## F4 Sn1 in I4/mmm, tetragonal
vdW-DF-cx results
cell length a: 4.118 Å
lattice parameter c: 8.129 Å
experimental value: a = 4.048, c = 7.93 Å (F4 Sn1 type)